Computed values

wurtzite ZnO (#186), pair made of Ag incorporated on the Zn sublattice and Li incorporated on the Zn sublattice, charge 0, spin 1, about Cs symmetry, nucleus: Zn with 4 O at 1.95 to 2.01 Å, 3.26 Å from the atom with the most spin by HSE06 (remark: the isotropic part lacks core polarization) → isotropic ⁶⁷Zn hyperfine coupling a -5.27 MHz, axial ⁶⁷Zn hyperfine coupling b (A∥ = a + 2b) 0.58 MHz
wurtzite AlN, pair made of Be incorporated on the Al sublattice and Zn incorporated on the Al sublattice, charge -1, spin 1/2, about Cs symmetry, nucleus: Zn with 4 N at 1.96 to 2.24 Å, part of the defect, 2.24 Å from the atom with the most spin by HSE06 (remark: the isotropic part lacks core polarization) → isotropic ⁶⁷Zn hyperfine coupling a -45.6 MHz, axial ⁶⁷Zn hyperfine coupling b (A∥ = a + 2b) 8.39 MHz
ZnGaInO4 (#10), pair made of Hf incorporated on the In sublattice and Zn on the Ga site, Ga and Zn ordered in rows, charge +1, spin 1/2, on the In site with 6 O at a mean 2.19 Å, about Cs symmetry, nucleus: Zn with 4 O at 1.96 to 1.99 Å, part of the defect, 2.64 Å from the atom with the most spin by PBEsol on HSE06 geometries (remark: not a gapped ground state in this method; the isotropic part lacks core polarization) → isotropic ⁶⁷Zn hyperfine coupling a -7.25 MHz, axial ⁶⁷Zn hyperfine coupling b (A∥ = a + 2b) 2.24 MHz
wurtzite GaN (#186), pair made of Mg incorporated on the Ga sublattice and Zn incorporated on the Ga sublattice, charge -1, spin 1/2, about C1 symmetry, nucleus: Zn with 4 N at 1.99 to 2.06 Å, part of the defect, 2.06 Å from the atom with the most spin by r2SCAN on HSE06 geometries (remark: the isotropic part lacks core polarization) → isotropic ⁶⁷Zn hyperfine coupling a -38.8 MHz, axial ⁶⁷Zn hyperfine coupling b (A∥ = a + 2b) 6.59 MHz